| compound | space group | functional | remark | bulk modulus [GPa] |
|---|---|---|---|---|
| C1 N2 V2 Zr1 | Imm2 | PET-OMat-S (machine-learned potential) | - | 251 |
| Ba1 Pb3 Te4 | Cmmm | PET-OMAD-S (machine-learned potential) | - | 34 |
| Cd1 In4 P4 Se1 | R3m | PET-OMAD-S (machine-learned potential) | - | 61 |
| Ca1 Rh6 Sr3 Zn2 | R3m | PET-OMat-S (machine-learned potential) | - | 89 |
| SrMgPd2Zn2 | P-3m1 | HSE06 | - | 57 |
| Al3 Ti2 W1 | Cmmm | PET-MAD-S 1.6 (machine-learned potential) | - | 128 |
| NiIn4 | Pm-3m | PBEsol | - | 60 |
| C1 Ge1 Zr2 | R-3m | PBEsol | - | 151 |
| Hf2 S7 Se1 Te2 | P1 | rVV10 | - | 35 |
| Ir2 Mg2 Y1 | I4/mmm | HSE06 | - | 104 |
| Cl1 F1 I1 Sc1 | R3m | SevenNet-l3i5+D3(BJ) (machine-learned potential) | - | 24 |
| Cd2 Hg1 Mg3 S6 | P3m1 | PBEsol | - | 59 |
| Cu5 V1 | Cmmm | PBEsol | not the ground state | 161 |
| MgZn4S5 | I-4m2 | PET-MAD-S 1.6 (machine-learned potential) | - | 72 |
| Cd1 In1 Sb1 | P63mc | PBEsol | - | 47 |
| ordered Ta1.25Nb0.75Se | I4mm | rVV10 | - | 77 |